Calculated properties

r2SCAN+rVV10, for the best-conducting or the mean polarisation gives Sn4S5 (I4/m) a lowest plasmon energy ħω_p (highest-conductivity or averaged polarization) of 1.26 eV.
r2SCAN, for the best-conducting or the mean polarisation predicts that hexagonal Cu5Li2S5 (No. 194) has a lowest plasmon energy ħω_p (highest-conductivity or averaged polarization) of 2.01 eV.
r2SCAN, for the best-conducting or the mean polarisation predicts that tetragonal AcCa4Ir (No. 87) (remark: above a zero of ε1 at 0.79 eV that is too damped to count) has a lowest plasmon energy ħω_p (highest-conductivity or averaged polarization) of 10.35 eV.
r2SCAN, for the best-conducting or the mean polarisation predicts that monoclinic Li5Sb4Si (No. 12) has a lowest plasmon energy ħω_p (highest-conductivity or averaged polarization) of 14.63 eV.
r2SCAN, for the best-conducting or the mean polarisation gives cubic NNb4O3 (No. 221) (remark: above a zero of ε1 at 0.65 eV that is too damped to count) a lowest plasmon energy ħω_p (highest-conductivity or averaged polarization) of 4.84 eV.
r2SCAN, for the best-conducting or the mean polarisation predicts that cubic O12Sr4Ta3V (No. 229) has a lowest plasmon energy ħω_p (highest-conductivity or averaged polarization) of 0.71 eV.
r2SCAN, for the best-conducting or the mean polarisation gives hexagonal Ge2Li3Na3 (No. 193) a lowest plasmon energy ħω_p (highest-conductivity or averaged polarization) of 10.87 eV.
r2SCAN, for the best-conducting or the mean polarisation predicts that monoclinic S4Sc3 (No. 12) has a lowest plasmon energy ħω_p (highest-conductivity or averaged polarization) of 1.47 eV.
r2SCAN+rVV10, for the best-conducting or the mean polarisation gives Mg2Zr3N5 (I4/mmm) a lowest plasmon energy ħω_p (highest-conductivity or averaged polarization) of 1.82 eV.
r2SCAN+rVV10, for the best-conducting or the mean polarisation gives rhombohedral N2Y3 (No. 166) (remark: above a zero of ε1 at 0.54 eV that is too damped to count) a lowest plasmon energy ħω_p (highest-conductivity or averaged polarization) of 13.14 eV.
r2SCAN, for the best-conducting or the mean polarisation predicts that tetragonal Sn2Te5Y5 (No. 139) (remark: above a zero of ε1 at 1.74 eV that is too damped to count) has a lowest plasmon energy ħω_p (highest-conductivity or averaged polarization) of 15.36 eV.
r2SCAN+rVV10, for the best-conducting or the mean polarisation predicts that orthorhombic As3Sc4Te (No. 65) (remark: above a zero of ε1 at 0.87 eV that is too damped to count) has a lowest plasmon energy ħω_p (highest-conductivity or averaged polarization) of 17.29 eV.
r2SCAN, for the best-conducting or the mean polarisation predicts that tetragonal Ba2Pd (No. 141) (remark: above a zero of ε1 at 0.61 eV that is too damped to count) has a lowest plasmon energy ħω_p (highest-conductivity or averaged polarization) of 6.39 eV.
r2SCAN+rVV10, for the best-conducting or the mean polarisation gives tetragonal BiCaSe4Y4 (No. 87) a lowest plasmon energy ħω_p (highest-conductivity or averaged polarization) of 1.88 eV.
r2SCAN, for the best-conducting or the mean polarisation predicts that LiO4Ti2 spinel has a lowest plasmon energy ħω_p (highest-conductivity or averaged polarization) of 1.57 eV.
r2SCAN, for the best-conducting or the mean polarisation gives cubic perovskite FeO3Sr (No. 221) (remark: above a zero of ε1 at 1.11 eV that is too damped to count) a lowest plasmon energy ħω_p (highest-conductivity or averaged polarization) of 4.15 eV.
r2SCAN, for the best-conducting or the mean polarisation predicts that rhombohedral O2S2Sc3 (No. 166) has a lowest plasmon energy ħω_p (highest-conductivity or averaged polarization) of 1.49 eV.
r2SCAN, for the best-conducting or the mean polarisation predicts that tetragonal FN4Sc5 (No. 87) has a lowest plasmon energy ħω_p (highest-conductivity or averaged polarization) of 2.17 eV.
PBEsol, for the best-conducting or the mean polarisation predicts that tetragonal LuMn2PbTe8 (No. 99) (wavelength: 633, thickness: 10) (remark: above a zero of ε1 at 1.97 eV that is too damped to count) has a lowest plasmon energy ħω_p (highest-conductivity or averaged polarization) of 15.44 eV.
r2SCAN, for the best-conducting or the mean polarisation predicts that rhombohedral PSeSn2 (No. 166) has a lowest plasmon energy ħω_p (highest-conductivity or averaged polarization) of 1.14 eV.
r2SCAN, for the best-conducting or the mean polarisation predicts that trigonal Hf6Li2MgN12Zr3 (No. 164) has a lowest plasmon energy ħω_p (highest-conductivity or averaged polarization) of 1.99 eV.
r2SCAN, for the best-conducting or the mean polarisation predicts that trigonal AgTe2 (No. 164) (wavelength: 1240, thickness: 10) (remark: above a zero of ε1 at 6.92 eV that is too damped to count) has a lowest plasmon energy ħω_p (highest-conductivity or averaged polarization) of 15.73 eV.
r2SCAN, for the best-conducting or the mean polarisation gives monoclinic NiPt3Si4 (No. 11) (remark: above a zero of ε1 at 1.26 eV that is too damped to count) a lowest plasmon energy ħω_p (highest-conductivity or averaged polarization) of 20.77 eV.
r2SCAN, for the best-conducting or the mean polarisation predicts that Li4Au2InSn (P4/mmm) has a lowest plasmon energy ħω_p (highest-conductivity or averaged polarization) of 10.10 eV.
r2SCAN, for the best-conducting or the mean polarisation gives rhombohedral CaCdCu20Mg3Zn15 (No. 160) (wavelength: 633, thickness: 10) a lowest plasmon energy ħω_p (highest-conductivity or averaged polarization) of 12.90 eV.
r2SCAN, for the best-conducting or the mean polarisation predicts that trigonal Be5Cu5Pd2 (No. 164) (remark: above a zero of ε1 at 4.08 eV that is too damped to count) has a lowest plasmon energy ħω_p (highest-conductivity or averaged polarization) of 16.05 eV.
r2SCAN, for the best-conducting or the mean polarisation predicts that Lu2Hf5N8 (I4/mmm) has a lowest plasmon energy ħω_p (highest-conductivity or averaged polarization) of 1.79 eV.
r2SCAN, for the best-conducting or the mean polarisation gives rhombohedral LaNiTe4Y3 (No. 160) (remark: above a zero of ε1 at 1.73 eV that is too damped to count) a lowest plasmon energy ħω_p (highest-conductivity or averaged polarization) of 16.02 eV.
r2SCAN, for the best-conducting or the mean polarisation predicts that orthorhombic NbO4W (No. 65) has a lowest plasmon energy ħω_p (highest-conductivity or averaged polarization) of 3.59 eV.
r2SCAN, for the best-conducting or the mean polarisation gives tetragonal Ca2P5Th4 (No. 139) a lowest plasmon energy ħω_p (highest-conductivity or averaged polarization) of 1.65 eV.
r2SCAN, for the best-conducting or the mean polarisation predicts that cubic Hf2S4Zn (No. 227) has a lowest plasmon energy ħω_p (highest-conductivity or averaged polarization) of 1.85 eV.
PBEsol, for the best-conducting or the mean polarisation predicts that tetragonal N36Sc17Ti18 (No. 119) (wavelength: 633, thickness: 10) has a lowest plasmon energy ħω_p (highest-conductivity or averaged polarization) of 1.66 eV.